DFT results

Q: What does DFT-PBEsol give for a (101̄0)-oriented surface of wurtzite InP (P6₃mc) (14.5-Å-thick slab)?
A: The ionization potential is 5.2 eV.
Experiment gives InP (F-43m) an ionisation energy of 5.75 eV.

Q: What does DFT-r2SCAN give for a (110)-oriented surface of FePtNi₂ (Pmmm) (4.2-Å-thick slab)?
A: The magnetic moment is 1.3 μB/atom.

Q: What does revTPSS give for rock-salt TaC (Fm-3m) (remark: doubtful)?
A: The density of states within about 0.4 eV of the Fermi level is 0.298 states/eV per atom.

Task: estimate the HSE06@PBE result for a 2D slab of BN (Fmm2) (layer count 5).
Answer: ionization potential 6.7 eV